Relaxed structures from a DFT study of the reaction B-O + HCl → B-Cl + H-O of one molecule with one B-O bond in borosilicate glass with four B to 15 Si (modelled as Si30B8O72)

They can include metastable forms, forms that only their symmetry keeps from distorting, and reference structures, such as a clean host or a free molecule. Many lattices were held, and may come from another functional. Learned potentials proposed many of the starting structures, and made any amorphous part.

A cell of the film with the gas or its products, at a minimum along the reaction's path (8 B, 1 Cl, 1 H, 72 O and 30 Si atoms), relaxed in r2SCAN+rVV10:
112
Lattice="11.9836 0.0909 0.2505 0.0905 11.5842 0.0179 0.25 0.0179 11.8101" pbc="T T T"
Si 1.122 10.383 0.046
Si 0.56 1.749 0.13
Si 3.291 8.301 0.104
O 10.236 5.709 0.291
O 9.412 8.796 0.267
Si 10.176 10.233 0.32
O 1.331 0.35 0.366
O 6.829 8.09 0.363
O 10.959 1.66 0.57
O 8.879 2.756 0.575
O 2.38 9.548 0.572
O 11.669 10.078 0.959
O 1.171 2.84 1.141
Si 8.199 8.176 1.169
B 9.964 2.284 1.264
O 3.564 7.295 1.349
O 9.267 11.154 1.319
B 9.75 5.958 1.536
Cl 0.372 7.334 1.482
H 0.706 6.116 1.743
O 8.644 6.735 1.734
O 7.959 9.157 2.436
O 3.457 2.892 2.464
O 10.112 2.448 2.596
Si 1.842 3.016 2.587
O 10.323 5.324 2.591
Si 8.705 10.558 2.743
O 5.796 3.93 3.046
O 1.458 4.541 3.035
Si 3.645 7.464 2.954
O 3.306 8.995 3.323
O 5.416 1.321 3.385
Si 4.739 2.765 3.436
O 7.678 11.561 3.441
O 5.127 7.077 3.496
O 1.301 1.926 3.646
B 6.982 4.217 3.684
O 2.552 6.534 3.684
O 9.952 10.267 3.699
O 7.925 3.247 3.81
B 10.534 5.367 3.941
Si 9.498 2.923 4.007
B 2.107 5.296 3.988
O 0.327 11.127 4.021
O 5.352 10.418 4.146
Si 6.184 0.162 4.185
O 7.145 5.458 4.237
O 2.932 11.448 4.258
Si 3.788 10.08 4.4
Si 1.397 0.552 4.484
O 10.281 4.21 4.63
O 11.06 6.462 4.564
Si 5.916 6.411 4.743
Si 11.026 10.446 4.871
O 9.732 1.663 4.964
O 4.287 3.013 4.971
O 2.357 4.757 5.218
O 11.489 8.98 5.38
O 4.874 5.526 5.606
O 6.543 7.533 5.709
Si 10.759 7.569 5.702
O 9.163 7.822 5.689
O 6.46 0.481 5.763
Si 3.813 4.323 5.789
O 3.597 9.442 5.879
O 1.178 0.86 6.051
B 9.796 0.973 6.132
O 10.376 11.277 6.123
Si 7.807 8.189 6.465
O 7.593 9.786 6.488
Si 6.712 11.026 7.036
O 11.293 7.048 7.135
O 9.381 1.558 7.288
O 3.703 3.89 7.307
Si 3.816 9.89 7.423
Si 1.438 0.506 7.602
O 5.291 10.519 7.591
O 2.723 11.019 7.783
O 7.964 7.662 7.98
O 7.386 0.172 8.24
O 7.192 2.795 8.23
O 1.882 1.898 8.286
Si 8.227 1.543 8.407
O 1.484 7.207 8.39
O 3.683 8.615 8.389
O 12.156 11.549 8.513
Si 11.866 7.438 8.593
O 6.941 5.367 8.675
Si 3.724 4.4 8.826
O 3.762 6.006 8.839
O 11.466 8.982 8.904
Si 2.932 7.367 9.081
Si 7.497 6.777 9.232
Si 6.622 3.899 9.277
B 1.757 2.636 9.421
O 5.039 3.783 9.533
O 2.425 3.816 9.588
Si 11.838 10.394 9.597
O 11.27 6.394 9.671
O 8.897 1.703 9.882
O 6.318 7.579 9.995
O 9.911 4.133 10.18
O 8.726 6.517 10.249
O 1.202 10.145 10.256
O 0.948 2.197 10.409
Si 10.104 5.712 10.536
O 10.62 10.797 10.61
O 7.377 3.678 10.698
O 2.818 7.56 10.683
Si 8.872 3.039 10.809
B 6.144 8.191 11.2
O 4.983 8.871 11.434

A cell of the film after the reaction (8 B, 1 Cl, 1 H, 72 O and 30 Si atoms), relaxed in r2SCAN+rVV10:
112
Lattice="11.9836 0.0909 0.2505 0.0905 11.5842 0.0179 0.25 0.0179 11.8101" pbc="T T T"
Si 3.237 8.277 0.079
Si 1.105 10.413 0.116
Si 0.62 1.738 0.188
Si 10.134 10.319 0.244
H 11.407 6.006 0.316
O 6.724 8.144 0.399
O 11.003 1.765 0.546
O 1.316 0.335 0.602
O 8.868 2.729 0.59
O 2.299 9.473 0.626
O 11.612 10.086 0.891
O 1.235 2.889 1.122
Si 8.148 8.287 1.101
B 9.974 2.295 1.269
O 3.55 7.27 1.312
O 9.278 11.255 1.278
O 8.618 6.839 1.649
B 9.814 6.483 2.176
Cl 11.215 7.609 2.201
O 7.97 9.26 2.382
O 3.502 2.956 2.459
O 10.1 2.404 2.61
Si 1.883 3.042 2.585
Si 8.722 10.656 2.703
Si 3.638 7.448 2.922
O 9.904 5.384 2.966
O 5.862 3.923 3.088
O 1.438 4.524 3.073
O 3.372 8.998 3.272
O 7.588 0.062 3.379
O 5.379 1.346 3.471
Si 4.75 2.812 3.471
O 5.098 7.018 3.497
O 1.368 1.894 3.595
O 2.463 6.59 3.606
O 9.957 10.36 3.667
B 7.029 4.219 3.756
O 7.969 3.254 3.933
B 2.053 5.351 3.974
O 0.379 11.108 3.991
Si 9.52 2.824 4.052
O 5.409 10.412 4.131
Si 6.206 0.181 4.193
B 10.528 5.234 4.183
O 7.152 5.465 4.309
O 2.982 11.413 4.263
Si 3.849 10.053 4.379
Si 1.452 0.534 4.451
O 10.439 3.991 4.732
O 11.155 6.255 4.83
Si 5.911 6.423 4.77
Si 11.069 10.425 4.814
O 9.687 1.517 4.96
O 4.239 3.102 4.98
O 2.333 4.893 5.233
O 11.517 8.924 5.227
O 9.181 7.805 5.601
O 4.871 5.579 5.676
O 6.554 7.574 5.698
Si 10.781 7.562 5.7
O 6.508 0.449 5.774
Si 3.765 4.408 5.804
O 3.67 9.374 5.844
O 1.235 0.866 6.015
B 9.834 0.865 6.144
O 10.465 11.189 6.133
Si 7.857 8.169 6.447
O 7.673 9.769 6.536
Si 6.754 10.997 7.049
O 11.248 7.226 7.193
O 9.445 1.453 7.309
O 3.603 3.962 7.314
Si 3.864 9.829 7.391
Si 1.507 0.481 7.556
O 5.336 10.457 7.58
O 2.767 10.963 7.716
O 8.073 7.587 7.94
O 7.296 2.812 8.198
O 7.382 0.174 8.26
O 1.973 1.851 8.271
O 1.536 7.151 8.311
Si 8.274 1.517 8.408
O 3.717 8.565 8.377
O 12.216 11.532 8.451
Si 11.926 7.466 8.616
O 6.986 5.372 8.726
Si 3.735 4.369 8.853
O 3.795 5.973 8.974
Si 2.941 7.337 9.08
O 11.608 8.979 9.088
Si 7.591 6.776 9.241
Si 6.67 3.879 9.255
B 1.862 2.525 9.448
O 5.085 3.715 9.444
O 11.341 6.331 9.603
Si 11.919 10.471 9.626
O 2.482 3.729 9.651
O 8.912 1.67 9.897
O 6.434 7.649 9.96
O 9.899 4.096 10.178
O 8.814 6.502 10.281
O 1.279 10.346 10.302
O 1.115 1.991 10.436
Si 10.189 5.66 10.495
O 10.653 10.911 10.559
O 7.37 3.631 10.699
O 2.692 7.581 10.668
Si 8.867 3.004 10.826
B 6.12 8.211 11.159
O 4.904 8.822 11.316
O 9.517 8.962 11.922
O 10.768 5.658 12.027

A cell of the film after the gas was taken out (8 B, 72 O and 30 Si atoms), relaxed in r2SCAN+rVV10:
110
Lattice="11.9836 0.0909 0.2505 0.0905 11.5842 0.0179 0.25 0.0179 11.8101" pbc="T T T"
Si 0.671 1.615 0.214
Si 3.176 8.197 0.16
Si 0.945 10.21 0.19
O 11.058 1.908 0.32
Si 10.04 10.118 0.281
O 8.9 2.765 0.511
O 6.632 7.876 0.526
O 1.013 0.129 0.749
O 2.207 9.368 0.697
O 11.488 9.703 0.919
B 10.076 2.417 1.118
O 1.285 2.723 1.192
Si 8.066 8.111 1.19
O 9.265 11.106 1.326
O 3.429 7.166 1.386
B 9.87 6.091 1.479
O 8.682 6.727 1.744
O 10.3 2.603 2.444
O 7.901 9.135 2.435
O 3.503 2.939 2.537
O 10.62 5.59 2.479
Si 1.886 2.998 2.65
Si 8.679 10.523 2.744
O 5.868 3.91 3.05
Si 3.585 7.378 2.986
O 1.447 4.497 3.096
O 3.33 8.928 3.343
O 5.417 1.309 3.379
O 7.673 11.546 3.445
Si 4.798 2.777 3.475
O 5.071 6.952 3.485
O 8.082 3.355 3.636
B 7.062 4.25 3.638
O 1.363 1.913 3.719
O 9.912 10.22 3.714
B 10.713 5.552 3.839
O 2.461 6.529 3.761
Si 9.657 3.069 3.853
B 2.087 5.256 4.039
O 0.271 11.163 3.973
O 5.349 10.394 4.133
Si 6.171 0.143 4.176
O 2.906 11.365 4.243
O 7.165 5.463 4.26
Si 3.796 10.026 4.411
Si 1.393 0.502 4.483
O 10.402 4.379 4.471
O 11.167 6.638 4.526
O 9.899 1.826 4.834
Si 5.909 6.387 4.751
Si 10.971 10.527 4.877
O 4.4 3.013 5.028
O 2.412 4.704 5.25
O 11.444 9.111 5.496
O 6.526 7.577 5.64
O 4.91 5.525 5.686
Si 10.761 7.658 5.706
O 9.154 7.823 5.678
O 6.426 0.482 5.75
Si 3.864 4.302 5.842
O 3.632 9.421 5.909
B 9.775 1.148 6.008
O 1.168 0.734 6.06
O 10.288 11.429 6.059
Si 7.785 8.203 6.431
O 7.592 9.803 6.47
Si 6.715 11.041 7.027
O 9.253 1.764 7.103
O 11.291 7.094 7.117
O 3.729 3.864 7.36
Si 3.842 9.865 7.457
Si 1.436 0.45 7.617
O 5.307 10.527 7.62
O 2.718 10.961 7.837
O 7.891 7.67 7.946
O 7.417 0.227 8.188
O 1.85 1.882 8.239
O 7.104 2.854 8.211
Si 8.194 1.641 8.311
O 1.502 7.254 8.325
O 3.734 8.584 8.428
Si 11.884 7.474 8.562
O 12.148 11.544 8.56
O 6.838 5.423 8.725
Si 3.685 4.365 8.883
O 3.705 5.969 8.899
O 11.481 8.997 8.944
Si 2.914 7.358 9.09
Si 7.455 6.826 9.234
Si 6.569 3.935 9.3
B 1.908 2.456 9.471
O 2.397 3.726 9.625
O 5.001 3.781 9.619
O 11.293 6.405 9.605
Si 11.826 10.406 9.655
O 8.932 1.794 9.755
O 6.334 7.676 10.035
O 9.933 4.196 10.18
O 8.723 6.552 10.194
O 1.154 10.188 10.369
O 1.507 1.731 10.539
Si 10.117 5.78 10.486
O 10.569 10.785 10.631
O 7.389 3.705 10.68
O 2.713 7.532 10.689
Si 8.889 3.081 10.75
B 6.046 8.121 11.288
O 4.868 8.784 11.505
O 9.362 8.811 11.947
O 10.563 5.92 12.023

A cell of the film with the gas or its products, at a minimum along the reaction's path (8 B, 1 Cl, 1 H, 72 O and 30 Si atoms), relaxed in r2SCAN+rVV10:
112
Lattice="11.9836 0.0909 0.2505 0.0905 11.5842 0.0179 0.25 0.0179 11.8101" pbc="T T T"
Si 0.72 1.669 0.214
Si 3.199 8.2 0.162
Si 1.038 10.281 0.17
O 11.1 1.901 0.344
Cl 4.979 5.03 0.29
Si 10.127 10.142 0.266
O 8.951 2.789 0.485
O 6.735 7.897 0.508
O 1.119 0.195 0.735
O 2.311 9.452 0.658
O 11.584 9.775 0.911
B 10.107 2.423 1.117
O 1.323 2.787 1.188
Si 8.164 8.122 1.177
O 9.321 11.123 1.296
H 5.235 5.523 1.446
B 9.934 6.08 1.471
O 3.327 7.231 1.452
O 8.754 6.729 1.737
O 10.301 2.604 2.445
O 7.996 9.142 2.427
O 10.669 5.562 2.475
O 3.541 2.936 2.565
Si 1.926 3.04 2.648
Si 8.758 10.541 2.724
Si 3.545 7.443 3.036
O 5.894 3.925 3.091
O 1.504 4.553 3.074
O 5.49 1.323 3.384
O 3.342 8.994 3.397
O 7.742 11.548 3.437
Si 4.835 2.771 3.502
O 5.05 6.962 3.465
O 1.379 1.957 3.711
O 8.106 3.363 3.691
B 7.097 4.268 3.661
O 10.012 10.259 3.673
B 10.758 5.529 3.835
O 2.439 6.599 3.842
Si 9.685 3.059 3.865
B 2.107 5.299 4.05
O 0.385 11.16 3.982
O 5.413 10.412 4.142
Si 6.247 0.155 4.178
O 7.198 5.512 4.218
O 3.002 11.454 4.274
Si 3.854 10.091 4.446
Si 1.463 0.554 4.491
O 10.444 4.361 4.476
O 11.21 6.613 4.524
Si 5.932 6.417 4.724
O 9.942 1.797 4.817
Si 11.068 10.521 4.848
O 4.438 3.007 5.054
O 2.447 4.704 5.232
O 11.516 9.09 5.446
O 6.563 7.605 5.607
O 9.205 7.83 5.65
O 4.95 5.537 5.659
Si 10.813 7.653 5.69
O 6.5 0.501 5.75
Si 3.898 4.319 5.831
O 3.691 9.483 5.94
B 9.876 1.124 5.997
O 10.392 11.408 6.044
O 1.236 0.798 6.065
Si 7.834 8.217 6.399
O 7.65 9.817 6.432
Si 6.794 11.055 7.023
O 9.399 1.743 7.108
O 11.34 7.114 7.113
O 3.735 3.928 7.353
Si 3.91 9.918 7.49
Si 1.51 0.514 7.623
O 5.392 10.549 7.642
O 7.942 7.696 7.917
O 2.806 11.039 7.854
O 7.234 2.846 8.143
O 7.529 0.222 8.171
O 1.918 1.948 8.243
Si 8.316 1.631 8.291
O 1.593 7.236 8.284
Si 11.974 7.49 8.544
O 3.778 8.637 8.461
O 12.221 11.588 8.547
O 6.943 5.425 8.65
Si 3.774 4.405 8.879
O 3.816 6.011 8.935
O 11.606 9.023 8.92
Si 2.978 7.38 9.098
Si 6.685 3.933 9.216
Si 7.537 6.825 9.199
B 1.972 2.52 9.477
O 5.115 3.764 9.516
O 11.393 6.435 9.608
Si 11.911 10.439 9.635
O 9.048 1.789 9.736
O 2.508 3.768 9.656
O 6.417 7.652 10.02
O 8.817 6.55 10.145
O 10.054 4.2 10.162
O 1.237 10.254 10.351
O 1.514 1.81 10.528
Si 10.21 5.789 10.468
O 7.503 3.707 10.592
O 10.64 10.79 10.604
Si 8.994 3.089 10.712
O 2.711 7.555 10.691
B 6.118 8.069 11.28
O 4.922 8.686 11.515
O 10.63 5.922 12.014
O 9.483 8.81 11.951

A cell of the film with the gas or its products, at a minimum along the reaction's path (8 B, 1 Cl, 1 H, 72 O and 30 Si atoms), relaxed in r2SCAN+rVV10:
112
Lattice="11.9836 0.0909 0.2505 0.0905 11.5842 0.0179 0.25 0.0179 11.8101" pbc="T T T"
Si 3.233 8.284 0.138
Si 0.668 1.68 0.209
Si 10.119 10.144 0.247
Si 1.012 10.282 0.167
O 11.052 1.973 0.35
Cl 4.979 5.142 0.416
O 8.893 2.827 0.531
O 6.698 8.014 0.491
O 1.028 0.199 0.735
O 2.302 9.488 0.67
O 11.568 9.739 0.887
B 10.061 2.451 1.151
O 1.33 2.771 1.172
Si 8.139 8.151 1.156
O 9.331 11.134 1.283
O 3.465 7.299 1.399
B 9.89 6.086 1.466
O 8.701 6.733 1.682
O 8.022 9.151 2.428
O 10.26 2.581 2.482
O 10.579 5.545 2.491
O 3.556 2.922 2.555
Si 1.941 3.042 2.626
Si 8.775 10.556 2.717
O 1.518 4.565 3.006
Si 3.61 7.484 2.997
O 5.896 3.93 3.151
O 5.498 1.339 3.422
O 3.357 9.033 3.356
O 7.759 11.562 3.432
Si 4.827 2.782 3.531
O 5.084 7.043 3.53
O 1.391 1.976 3.708
B 7.093 4.28 3.715
O 2.454 6.629 3.717
O 10.037 10.283 3.659
O 8.101 3.369 3.761
B 10.735 5.519 3.844
Si 9.676 3.052 3.912
B 2.117 5.34 3.962
O 0.415 11.172 3.971
O 5.438 10.419 4.141
Si 6.268 0.164 4.187
O 7.207 5.528 4.261
O 3.028 11.477 4.278
Si 3.874 10.104 4.426
Si 1.486 0.573 4.487
O 10.464 4.348 4.498
O 11.211 6.608 4.508
Si 5.944 6.439 4.766
Si 11.103 10.52 4.829
O 9.939 1.799 4.873
O 4.378 3.023 5.071
O 2.434 4.781 5.166
O 11.557 9.082 5.403
O 4.949 5.544 5.678
O 6.588 7.598 5.684
Si 10.839 7.658 5.673
O 9.232 7.858 5.653
O 6.529 0.495 5.761
Si 3.851 4.362 5.816
O 3.707 9.472 5.911
B 9.913 1.095 6.036
O 10.435 11.383 6.045
O 1.25 0.814 6.061
Si 7.874 8.222 6.436
O 7.679 9.822 6.491
Si 6.798 11.057 7.043
O 11.374 7.121 7.093
O 9.471 1.677 7.182
O 3.595 4.001 7.332
Si 3.914 9.894 7.465
Si 1.525 0.501 7.614
O 5.388 10.542 7.635
O 2.798 11.001 7.83
O 8.031 7.686 7.947
O 7.33 2.897 8.12
O 7.497 0.253 8.202
Si 8.341 1.628 8.319
O 1.967 1.915 8.256
O 1.585 7.198 8.324
O 3.779 8.602 8.42
Si 11.971 7.482 8.544
O 12.228 11.586 8.534
O 6.935 5.458 8.682
Si 3.751 4.395 8.873
O 11.616 9.02 8.916
O 3.821 5.996 8.995
Si 2.984 7.371 9.11
Si 6.685 3.944 9.174
Si 7.541 6.856 9.226
O 5.118 3.704 9.391
B 1.974 2.492 9.488
O 11.333 6.435 9.585
Si 11.918 10.441 9.624
O 2.525 3.729 9.694
O 9.013 1.788 9.795
O 6.421 7.726 9.996
O 9.985 4.215 10.185
O 8.773 6.558 10.226
O 1.239 10.257 10.347
O 1.442 1.796 10.514
Si 10.181 5.803 10.49
O 7.429 3.693 10.61
O 10.646 10.801 10.59
O 2.731 7.603 10.696
Si 8.948 3.098 10.751
B 6.111 8.18 11.243
O 4.92 8.827 11.434
H 6.157 4.338 11.862
O 9.46 8.827 11.923
O 10.643 5.932 12.026

A cell of the film with the gas or its products, at a minimum along the reaction's path (8 B, 1 Cl, 1 H, 72 O and 30 Si atoms), relaxed in r2SCAN+rVV10:
112
Lattice="11.9836 0.0909 0.2505 0.0905 11.5842 0.0179 0.25 0.0179 11.8101" pbc="T T T"
Si 0.696 1.609 0.243
Si 3.075 8.071 0.179
Si 0.953 10.208 0.154
O 11.078 1.859 0.346
O 8.946 2.771 0.51
O 2.219 9.366 0.632
O 1.039 0.112 0.744
O 6.643 7.887 0.944
O 11.479 9.697 0.856
B 10.108 2.41 1.128
O 1.275 2.719 1.239
O 9.245 11.073 1.241
Si 8.26 8.053 1.288
B 10.091 6.034 1.371
O 3.079 7.138 1.514
O 8.868 6.618 1.649
H 6.105 7.69 1.744
O 10.325 2.622 2.449
O 10.855 5.576 2.379
O 3.543 2.926 2.515
O 8.241 9.02 2.579
Si 1.933 3.019 2.664
Si 8.793 10.546 2.726
O 5.904 3.878 3.008
O 1.526 4.536 3.097
Si 3.433 7.412 3.06
O 5.443 1.27 3.323
Si 4.841 2.744 3.445
O 5.017 7.059 3.402
O 3.221 8.968 3.416
O 7.673 11.476 3.365
B 7.08 4.29 3.571
O 8.124 3.426 3.653
B 10.809 5.602 3.748
O 10.069 10.479 3.663
O 1.436 1.954 3.765
Si 9.699 3.131 3.849
O 2.454 6.541 3.988
O 0.44 11.158 4.044
Si 6.186 0.093 4.117
B 2.106 5.233 4.121
O 7.141 5.56 4.087
O 5.378 10.328 4.07
O 3.039 11.437 4.344
O 10.448 4.462 4.41
O 11.166 6.733 4.412
Si 1.511 0.557 4.546
Si 3.829 10.032 4.455
Si 5.884 6.435 4.657
O 9.96 1.912 4.852
Si 11.073 10.612 4.892
O 4.465 2.978 5.005
O 2.42 4.591 5.285
O 11.408 9.15 5.478
O 4.899 5.523 5.551
O 6.523 7.584 5.587
O 6.436 0.452 5.685
Si 10.765 7.679 5.659
O 9.154 7.784 5.69
Si 3.914 4.263 5.819
O 3.719 9.409 5.949
B 9.878 1.228 6.026
O 1.26 0.808 6.111
O 10.407 11.516 6.075
Si 7.776 8.197 6.416
O 7.625 9.805 6.412
O 11.371 7.08 7.025
Si 6.767 11.051 6.987
O 9.376 1.834 7.131
O 3.835 3.875 7.349
Si 3.921 9.859 7.5
O 5.379 10.544 7.636
Si 1.509 0.448 7.654
O 7.828 7.713 7.945
O 2.776 10.94 7.856
O 7.5 0.267 8.1
O 7.223 2.908 8.194
O 1.623 7.263 8.187
Si 8.277 1.669 8.297
O 1.943 1.859 8.299
Si 12 7.429 8.465
O 3.829 8.588 8.493
O 12.195 11.518 8.525
O 6.875 5.47 8.771
Si 3.783 4.358 8.882
O 3.792 5.966 8.901
O 11.564 8.933 8.902
Si 2.969 7.339 9.076
Si 6.654 3.96 9.303
Si 7.558 6.85 9.273
B 1.984 2.471 9.511
O 11.488 6.291 9.48
O 2.49 3.736 9.631
O 5.09 3.711 9.57
Si 11.856 10.363 9.598
O 8.988 1.752 9.762
O 8.941 6.51 10.041
O 10.07 4.12 10.159
O 6.667 7.741 10.273
O 1.163 10.204 10.336
Si 10.297 5.712 10.38
O 10.557 10.713 10.535
O 1.54 1.782 10.583
Si 8.976 3.055 10.736
O 7.497 3.705 10.659
O 2.616 7.479 10.659
B 5.904 7.561 11.413
O 4.849 8.462 11.616
Cl 5.499 5.776 11.798
O 10.769 5.904 11.911
O 9.337 8.775 11.905
Si 10.281 10.109 12.01

A cell of the film after the reaction (8 B, 1 Cl, 1 H, 72 O and 30 Si atoms), relaxed in r2SCAN+rVV10:
112
Lattice="11.9836 0.0909 0.2505 0.0905 11.5842 0.0179 0.25 0.0179 11.8101" pbc="T T T"
O 1.429 0.282 0.133
Si 0.635 1.688 0.166
Si 3.161 8.066 0.263
O 9.087 2.659 0.394
Cl 5.631 5.811 0.4
O 2.374 9.45 0.558
O 11.085 1.468 0.794
O 6.967 8.227 0.815
O 11.711 10.042 0.875
O 9.253 11.041 1.14
B 10.118 2.335 1.216
O 1.308 2.707 1.204
B 10.224 5.99 1.207
Si 8.572 8.049 1.234
O 8.953 6.515 1.454
H 6.424 8.702 1.466
O 2.97 7.123 1.571
O 11.042 5.739 2.243
O 10.24 2.895 2.441
O 3.507 2.859 2.586
O 8.686 8.923 2.596
Si 8.858 10.552 2.645
Si 1.897 2.955 2.67
O 5.872 3.79 3.061
Si 3.287 7.374 3.135
O 7.469 11.199 3.07
O 1.475 4.449 3.153
O 5.399 1.177 3.31
Si 4.817 2.653 3.494
O 4.844 7.069 3.538
O 3.001 8.93 3.468
B 7.019 4.288 3.61
B 10.84 5.839 3.598
O 1.338 1.861 3.712
O 10.01 10.952 3.66
O 8.085 3.462 3.795
Si 9.693 3.357 3.877
O 7.042 5.591 4.025
O 5.243 10.214 4.016
Si 6.212 11.512 4.015
O 2.322 6.469 4.051
B 2.06 5.142 4.177
O 11.145 7.005 4.227
O 10.359 4.772 4.303
O 0.399 11.13 4.395
O 2.982 11.417 4.396
Si 3.701 9.974 4.467
Si 1.493 0.588 4.669
Si 5.794 6.411 4.681
O 10.135 2.212 4.915
Si 10.876 10.809 5.006
O 4.469 2.86 5.066
O 2.433 4.487 5.319
O 6.558 0.248 5.528
O 10.9 9.301 5.528
O 4.904 5.419 5.595
O 6.458 7.536 5.626
Si 10.682 7.713 5.608
O 9.106 7.426 5.815
Si 3.925 4.161 5.865
B 9.786 1.511 6.031
O 3.637 9.349 5.962
O 10.137 0.19 6.127
O 1.441 1.046 6.213
O 7.784 9.65 6.387
Si 7.756 8.031 6.455
O 11.593 7.158 6.819
Si 6.88 10.904 6.871
O 9.101 2.125 7.027
O 3.869 3.795 7.41
Si 3.973 9.838 7.476
O 5.489 10.39 7.507
Si 1.645 0.501 7.716
O 2.95 11.031 7.841
O 7.556 0.19 7.967
O 7.709 7.607 7.998
Si 8.136 1.667 8.245
O 0.341 11.369 8.189
O 6.929 2.754 8.317
O 1.593 7.258 8.331
Si 11.988 7.421 8.361
O 3.816 8.619 8.517
O 2.031 1.786 8.593
O 3.821 5.996 8.82
O 11.49 8.918 8.765
Si 3.732 4.391 8.899
O 6.856 5.338 8.886
Si 3.001 7.352 9.112
O 11.298 6.259 9.235
Si 7.473 6.762 9.34
Si 6.522 3.858 9.444
Si 11.921 10.297 9.485
B 1.733 2.698 9.552
O 2.336 3.921 9.568
O 8.942 1.703 9.661
O 4.947 3.769 9.765
O 9.924 4.098 10.014
O 8.859 6.514 10.146
O 1.252 9.963 10.172
Si 10.229 5.669 10.272
O 6.525 7.654 10.281
O 0.836 2.389 10.525
O 10.704 10.75 10.48
Si 8.946 2.975 10.675
O 7.424 3.533 10.748
O 2.801 7.441 10.719
B 6.032 7.557 11.568
O 10.879 5.761 11.754
Si 1.422 10.318 11.756
O 4.977 8.421 11.896
O 9.793 8.716 11.922
Si 10.494 10.196 11.988

A cell of the film with the gas or its products, at a minimum along the reaction's path (8 B, 1 Cl, 1 H, 72 O and 30 Si atoms), relaxed in r2SCAN+rVV10:
112
Lattice="11.5515 0.1572 -0.0974 0.1577 11.8172 0.1142 -0.0971 0.1138 11.9483" pbc="T T T"
O 3.45 4.371 0.222
B 3.498 5.734 0.253
Si 0.151 3.929 0.416
Si 1.075 6.849 0.406
O 7.431 10.238 0.393
B 1.648 10.485 0.401
Si 8.791 11.082 0.394
O 0.301 10.64 0.548
O 6.961 4.68 0.675
O 8.375 0.762 0.873
O 2.556 6.452 0.947
O 4.958 9.599 0.872
O 2.382 9.861 1.361
O 9.776 10.303 1.416
O 0.225 7.547 1.603
B 11.113 10.509 1.566
Si 3.864 10.094 1.935
O 0.245 3.909 2.028
Si 6.849 4.21 2.214
O 4.076 11.685 2.193
Si 7.827 1.237 2.327
O 7.68 2.835 2.411
O 6.355 0.625 2.565
O 5.279 4.124 2.604
O 9.831 6.588 2.909
O 0.14 10.343 2.88
Si 11.326 7.206 2.997
O 7.548 5.312 3.14
Si 4.876 0.554 3.188
Cl 1.2 1.137 3.197
O 2.65 4.023 3.191
O 4.054 9.314 3.347
O 8.862 0.655 3.424
Si 1.076 4.336 3.36
O 4.282 1.969 3.632
Si 4.141 3.573 3.615
O 0.847 5.935 3.573
Si 8.901 5.708 3.895
O 11.261 8.369 4.115
Si 11.279 9.978 4.246
O 9.744 4.399 4.343
H 1.304 1.258 4.476
O 5.084 11.396 4.592
O 0.47 3.653 4.718
O 9.871 10.596 4.748
B 9.147 11.761 4.696
Si 4.484 9.902 4.802
O 4.397 4.122 5.1
B 10.794 4.088 5.171
O 8.478 6.533 5.217
O 0.843 10.277 5.399
O 5.643 8.997 5.461
O 8.386 0.413 5.713
O 3.167 9.996 5.741
B 2.037 10.762 5.796
O 1.913 0.244 6.164
O 6.345 5.333 6.302
O 10.622 4.049 6.523
Si 5.199 4.236 6.487
Si 7.652 6.227 6.579
O 5.886 2.826 6.886
Si 6.404 8.996 6.896
O 7.533 10.133 7.006
O 4.334 0.695 7.125
O 7.184 7.629 7.178
Si 8.173 11.579 7.266
Si 2.753 0.938 7.37
O 2.455 2.529 7.423
O 4.118 4.606 7.633
O 8.621 5.455 7.611
O 1.522 4.979 7.657
Si 5.568 1.522 7.777
Si 10.155 4.988 7.758
O 6.901 0.659 7.886
O 11.085 6.33 7.857
O 5.214 9.173 7.975
Si 2.702 3.983 8.107
B 0.893 6.114 8.083
O 9.451 11.581 8.254
O 1.606 7.144 8.613
O 2.309 0.236 8.75
O 10.327 4.169 9.136
O 1.111 9.735 9.132
O 5.093 1.915 9.268
O 5.366 6.989 9.429
Si 4.913 8.554 9.429
Si 9.792 0.344 9.569
O 11.402 0.35 9.579
O 2.668 3.889 9.714
Si 1.784 8.355 9.656
Si 1.403 11.222 9.738
O 9.33 1.86 9.83
O 3.356 8.676 9.8
Si 9.486 3.393 10.277
O 5.579 4.831 10.331
O 8.003 3.996 10.376
B 5.099 6.098 10.416
O 5.836 9.376 10.451
Si 5.015 1.567 10.845
O 9.296 11.263 10.852
O 1.12 7.963 11.09
Si 2.695 3.344 11.231
Si 6.647 4.02 11.225
O 2.116 11.043 11.19
O 5.447 11.845 11.282
O 3.54 1.982 11.363
O 4.328 6.536 11.476
O 6.112 2.525 11.562
O 1.191 3.073 11.735
O 10.204 3.613 11.719
Si 5.854 10.342 11.725
O 0.255 5.585 11.858
